DFT results

- As2Ru2Sr [I4/mmm]: DFT-LDA density of states within about 0.2 eV of the Fermi level 0.326 states/eV per atom
- TeZn, external pressure of 1 GPa: HSE06@PBE computed band gap 2.02 eV [experimental value: TeZn (cubic, F-43m) at ambient pressure: band gap 2.26 eV (300 K)]
- montroydite (HgO), shear strain of +1.5% between the [001] and [100] directions: PBEsol+D3(BJ) hole mass (harmonic mean over directions) 1.238 m_e
- AsIn2P [P-4m2]: GFN1-xTB (tight binding) volume 27.2 Å³ per atom
- CrNbSe4 [Cmmm]: DFT (PBEsol) density of states within about 0.2 eV of the Fermi level 0.539 states/eV per atom, spin polarisation near the Fermi level 30.17 %, largest spin moment on one atom 2.312 μB
- Cu2CN2 [I4/mmm]: vdW-DF-cx lowest optical phonon at the zone centre (negative if imaginary) 31.39 cm⁻¹
- S3SeSn2 [Imm2], +2.4% [100] uniaxial strain: PET-OMAD-S (machine-learned potential) energy relative to the unstrained cell 2.700 meV/atom, uniaxial stress, positive in tension 1.494 GPa
- KLaSnRuO6 [F-43m]: MACE-MPA-0 (machine-learned potential) volume 13.2 Å³ per atom
- Cl4Na2Ni [I4_1/amd], ferromagnetic: r2SCAN meta-GGA (remark: doubtful) density of states within about 0.4 eV of the Fermi level 0.398 states/eV per atom, spin polarisation near the Fermi level -100 %
- Ag5PdSn2 [Pmm2]: DFT (PBE) density of states within about 0.2 eV of the Fermi level 0.291 states/eV per atom
- GeNiPd3Si3 [Pm]: PET-OMat-S (machine-learned potential) shear modulus (Hill average) 49.07 GPa, Young's modulus (Hill average) 131.7 GPa
- O3SnSr [Pm-3m], at the lattice parameters of SrTiO3: DFT (PBE) mean distance to the nearest neighbour 2.134 Å, mean distance from the Sn site to its 6 nearest neighbours 1.971 Å